formula & system & theory & remark & (2+/0) transition level below the conduction band [eV] & depth of the ε(+2/0) transition level below the CBM, after any downhill hop at each charge [eV] \\
\hline
(2H)_O in low-density a-InGaZnO$_{4}$ (density 4.75 g/cm³) & site average & HSE06 (relaxed in HSE06) & a learned potential made the glass; not checked against measurements; the RPA puts such levels lower in energy & -0.14 & -0.09 \\